Computed values

## holes self-trapped as a peroxide in the +2 charge state in amorphous indium zinc oxide (In:Zn atomic ratio 1:5), within a few Å of an O site at EV, original Zn–O bond distances 1.93/1.94/1.97/2.49 Å
r²SCAN results
remark: a learned potential made the glass; not checked against measurements, and a related check on crystals missed; a single hole may be bound too weakly; one site in one model; the holes would rather be in the valence band
effective correlation energy U: 0.24 eV

## cubic InP [F-43m, no. 216], gallium atom occupying a phosphorus lattice site (Ga(P)), charge -2, atom: In with 1 Ga at 2.50 Å and 3 P at 2.60 Å, 2.5 Å from the defect
HSE06 ΔSCF on r2SCAN geometries results
remark: such values missed their lab check, which had only other elements; one k-point can split like atoms by about 0.3 eV
core-level In 3d binding-energy shift (relative to the perfect crystal): -1.20 eV

## anatase TiO2 [I41/amd], Mn on Ti's site, in its lowest form at each charge
DD-r2SCAN results
remark: the supercell may bias an open shell's anisotropy; not checked against measurements
slope of the formation energy with tensile biaxial strain in the (001) plane (charge -1, Fermi level at the valence band top): -135 meV/%
slope of the formation energy with tensile strain under uniaxial stress along [100] (charge -1, Fermi level at the valence band top): -54 meV/%

## bcc Mo Σ5 (310)[001] symmetrical tilt grain boundary with Cl impurity, 0.78 nm² per solute atom
r²SCAN results
remark: only its sign was checked against measurements
Rice-Wang change in the work of separation per solute atom (negative if embrittling) (solute left where the cleavage finds it): -4.51 eV
change in the work of separation per area (solute left where the cleavage finds it): -0.92 J/m²

## BN [F-43m, no. 216], (111) coherent twin boundary, rotational twin, under 2% in-plane biaxial compression
PBEsol on r2SCAN geometries results
step in an electron's potential energy across the fault (going towards the cation face): 0.024 eV

## bare Rh(111) slab, Si atom (bonded to 2 N and 2 C) of intact adsorbed SiMe2(NMe2)2, adsorption density 1.01 nm⁻²
r2SCAN ΔSCF on r2SCAN+rVV10 geometries results
remark: not checked against measurements
initial-state part of the Si 2p3/2 shift (relative to Si bonded to 2 N and 2 C in gaseous SiMe2(NMe2)2, after adding the adsorbate-free surface's work function): 2.96 eV

## N_O in amorphous In-Ga oxide (In:Ga = 2:1)
DD-PBE0 results
remark: a learned potential made the glass; not checked against measurements, and a related check on crystals missed; a single hole may be bound too weakly
standard deviation over sites of the transition level (+1/0): 0.47 eV
standard deviation over sites of the transition level (0/-1): 0.28 eV
standard deviation over sites of the transition level above valence band (+1/0): 0.44 eV
standard deviation over sites of the transition level above valence band (0/-1): 0.31 eV

## CN4Si2 [Aea2, no. 41], boron in an interstitial position (B(i))
G0W0@r2SCAN + r2SCAN relaxation energies results
remark: a lower state may be missing; an unsure finite-size correction; the host's gap may be too narrow; not converged with the cell's size; not checked against measurements
transition level above valence band (+3/+1): 1.32 eV

## CdS [F-43m], coherent twin boundary on (111), a rotation twin
HSE06 on r2SCAN geometries results
remark: not checked against measurements
fault energy: -5.7 mJ/m²

## isolated slab with 6 metal-atom layers built from bulk ferroelectric Pca21 HfO2 in the (001) orientation, polar axis c, 1×2 cell, with 2 × (OH⁻ added on the positive face and H⁺ added on the negative face), doped with 1 Nb for Hf and 1 N for O per 52 Å² cell, dopants in the middle layers
PBEsol on r2SCAN+rVV10 geometries results
remark: not checked against measurements
solution energy (taking up monoclinic NbON and giving off monoclinic HfO2): 0.551 eV per Nb

## Σ29 (423)[11-2] symmetric tilt grain boundary in diamond-cubic Si
HSE06 results
remark: not checked against measurements
work of separation: 2.53 J/m²

## wurtzite AlN co-doped with Mg (8.33% of cation sites) and Zr (8.33% of cation sites), (0001) monodomain film, in-plane biaxial strain +2%, a single quasi-random Al40Mg4Zr4N48 configuration
LDA results
remark: not checked against measurements
elastic constant C11: 319 GPa
elastic constant C12: 124 GPa
elastic constant C13: 120 GPa
elastic constant C33: 228 GPa
elastic constant C44: 113 GPa

## B2 ScIr [Pm-3m], r2SCAN structure
r2SCAN+SOC + Boltzmann transport with a constant mean free path results
remark: the same calculation in r2SCAN missed its lab check
apparent carrier density from the size of the mean Hall coefficient at 295 K: 0.961 ×10²² cm⁻³
Hall mobility at 295 K per nm of mean free path: 1.68 cm²/(V s)

## 4H-SiC [P63mc], interstitial Au, net spin 0 μB at charge +1 and 1 μB at charge 0, in a metastable form at charge +1
HSE06 + one-dimensional multiphonon theory results
remark: one charge is never the lowest (negative U); from an extrapolated curve; such values missed their lab check badly, and real capture can be far faster
direct multiphonon capture cross-section at 300 K (electron capture at charge +1): 3.1e-14 cm²
direct multiphonon capture cross-section at 150 K (electron capture at charge +1): 3.4e-14 cm²
direct multiphonon capture cross-section at 450 K (electron capture at charge +1): 3.2e-14 cm²
direct multiphonon capture coefficient at 300 K (electron capture at charge +1): 6.1e-07 cm³/s
activation energy of the capture cross-section near 300 K (electron capture at charge +1): 0.00 eV

## interstitial Cu in amorphous MgSiO3, q = +1 e, averaged over the simulation cells
r²SCAN results
remark: a learned potential made the glass
Bader charge of Cu (at the transition state of migration): 0.69 e
net spin moment (at the transition state of migration): 0 μB
distance from Cu to its nearest atom (at the transition state of migration): 1.88 Å
strain energy of the glass (at the transition state of migration): 0.83 eV

## amorphous In-Ga oxide (In:Ga = 1:1), Ga atom (with a share of the trapped electrons; neighbours O at 1.87, 1.88 and 2.03 Å; nearest metal In at 2.68 Å; 3.89 Å from the defect) at interstitial H (charge -1; as a hydroxyl; nearest metals Ga at 2.4 Å, Ga at 2.5 Å, Ga at 2.5 Å, Ga at 2.8 Å and In at 2.9 Å)
HSE06 on r2SCAN geometries results
remark: such values missed their lab check; a learned potential made the glass; it may ionize in a larger cell; metals trap two of the electrons, and in HSE06 such forms are almost never as stable as charge +1; includes a lasting rearrangement of the glass; the sign means little, as η is near 1
quadrupole coupling C_Q of ⁷¹Ga: -25.1 MHz
field-gradient asymmetry η: 0.90

## hexagonal GaN (P63mc) with Si substituting for 6.25% of the N atoms (2.7×10²¹ cm⁻³), periodic neutral impurities, r2SCAN lattice of the undoped host, spin-orbit coupling neglected
LAK on r2SCAN geometries results
remark: not checked against measurements; the valence band edge is ill-defined
shift on doping of the lowest level into which the valence band edge splits (majority spin): -0.151 eV
spectral weight of the lowest level into which the valence band edge splits (majority spin): 64 %
shift on doping of the second-lowest level into which the valence band edge splits (majority spin): 1.741 eV
spectral weight of the second-lowest level into which the valence band edge splits (majority spin): 21 %

## tetragonal (P42/nmc) HfO2 with Lu on 6.25% of the cation sites and Nb on 6.25% of the cation sites, stress-free, one quasi-random Hf28Lu2Nb2O64 cell
PBEsol results
remark: not checked against measurements; the tetragonal cell is distorted, and is tetragonal only on average; the cell is held, and may deform if free
mean optical permittivity: 5.22

## hydrogenated amorphous SiCN with 39 atomic percent hydrogen (simulated as Si36N22C28H54), reaction Si-N + HBr → Si-Br + H-N of one molecule with one Si-N bond, for cleavage of one typical 1.76 Å bond between the Si under attack (bound to 1 H, 1 N, 2 C) and the departing N (bound to 3 Si, at 106° and 117° to that bond)
rev-vdW-DF2 on r2SCAN+rVV10 geometries results
remark: the same calculation in r2SCAN+rVV10 missed its lab check on reaction energies; the glass is a bond-switching model
reaction energy (from the free gas and the empty glass, negative if favourable): -0.87 eV

## polar orthorhombic HfO2 [Pca21, no. 29], silver interstitial migration, path: the lowest for long-range travel along one line, charge +1
HSE06 results
remark: a rival form or path lies close; not checked against measurements
migration volume (positive if pressure raises the barrier): 3.2 Å³
slope of the migration barrier with tensile biaxial strain in the (001) plane: -118 meV/%
slope of the migration barrier with tensile strain under uniaxial stress along [100]: -99 meV/%

## formation of the SnH3⁻ product ion from gas-phase SnH3(NCO)⁻ by NCO loss
ωB97M-V//ωB97X-D3(BJ) results
remark: not checked against measurements
dissociation energy at 0 K: 2.54 eV

## gas-phase dissociative ionization e⁻ + InMe3(OMe2) → InMe3⁺ + Me2O + 2 e⁻
ωB97M-V//ωB97X-D3(BJ) results
remark: not checked against measurements
thermochemical threshold energy at 0 K: 8.60 eV

## amorphous InGaZnO4 (cooled at 3 K/ps), Zn atom (bonded to 4 O; 2.71 Å from the defect) at interstitial H (charge +1; as a hydroxyl; nearest metals Ga at 2.4 Å, In at 2.6 Å, Zn at 2.7 Å, Zn at 2.7 Å and Ga at 2.9 Å)
r²SCAN results
remark: such values missed their lab check; a learned potential made the glass
quadrupole coupling C_Q of ⁶⁷Zn: 16.2 MHz
field-gradient asymmetry η: 0.81

## a shorted capacitor of polar (Pca21) Hf0.5Zr0.5O2 (111) between Ru(0001) electrodes, 6 cation planes thick, ordered alloy, hcp Ru strained to fit the film, abrupt single-domain model, polarization counted from cubic fluorite, with 1 O added for each outermost cation at its top interface, at the bottom electrode
PBEsol on r2SCAN+rVV10 geometries results
remark: the same calculation in r2SCAN+rVV10 missed its lab check; includes any change in the interface's bonding
change in the electron barrier on polarization switching (pointing away from the electrode minus toward it): -0.15 eV